First-principles data

We ran transition-state theory on r2SCAN+rVV10 (no better than guessing on published processes) on the initial uptake of tricarbonyl(trimethylenemethane)ruthenium after the inhibitor (dimethylamino)trimethylsilane (100 Pa; a full layer wherever it stays) on clean Mo(110) surface versus an a-SiO<sub>2</sub> surface with 4.1 OH groups per nm² (partial pressure of the precursor: 10 Pa) (remark: this method missed its lab check on sticking probabilities; first steps on ideal surfaces, not a film's selectivity; one patch of a glass that a learned potential made; the limits are for a further step that takes 1 s or no time; the reference surface relaxed to a lower form; the slab has a lower form; this approach missed its lab check on selectivity; uptake on Mo(110) is rough; uptake on SiO2 is rough) and found that its lower estimate of log10 of the relative uptake rate, Mo(110) vs. SiO<sub>2</sub>, at T = 150 °C is 26.0, its lower estimate of log10 of the relative uptake rate, Mo(110) vs. SiO<sub>2</sub>, at T = 250 °C is 21.0, its upper limit of log10 of the uptake rate on Mo(110) over that on SiO<sub>2</sub> at 150 °C is 29.7 and its upper limit of log10 of the uptake rate on Mo(110) over that on SiO<sub>2</sub> at 250 °C is 25.9.